Computed values

optB88-vdW//rev-vdW-DF2 gives RuH2(PF3)2* → RuH(PF3)2* + H* on Ru(0001) (remark: the same calculation in rev-vdW-DF2 missed its lab check; a ligand is bound by another atom than usual) an activation barrier from the adsorbed reactant of 0.18 eV.

RPBE//rev-vdW-DF2 predicts that the elementary step MoO2I2* → MoO2I* + I* on C-covered Mo(110) with 8.9 preadsorbed C atoms per nm² (cell cross-section 1.12 nm^2) (remark: the surface itself rearranges; the layer rearranges into a higher form than its reference, and a lower one may exist; it may split as it lands; the layer has a lower arrangement that the search missed; may include a further rebuilding of the surface) has an activation barrier from the adsorbed reactant of 0.06 eV.

rev-vdW-DF2 predicts that the reaction PF3* → PF2* + F* on Ir(111) (remark: this method missed its lab check) has an activation barrier from the adsorbed reactant of 1.34 eV and an energy of the transition state relative to the gas-phase reactant of -0.62 eV.

optB88-vdW//rev-vdW-DF2 gives the surface reaction RhH(CO)3_ads → RhH(CO)2_ads + CO_ads over Rh(111) (remark: the same calculation in rev-vdW-DF2 missed its lab check) an activation barrier from the adsorbed reactant of 0.19 eV.

optB88-vdW//rev-vdW-DF2 predicts that the reaction SiCl2CH2CHCH2* → CH2CHCH2* + SiCl2* on Ni/Si-terminated NiSi(111) (remark: the same calculation in rev-vdW-DF2 missed its lab check; the saddle has no imaginary mode on a rigid slab) has an activation barrier from the adsorbed reactant of 1.47 eV.

RPBE//rev-vdW-DF2 predicts that SiH2Br* → SiH2* + Br* on the Si/Ti-terminated C54-TiSi2(131) surface (lattice parameters a < b < c) has an activation barrier from the adsorbed reactant of 0.03 eV.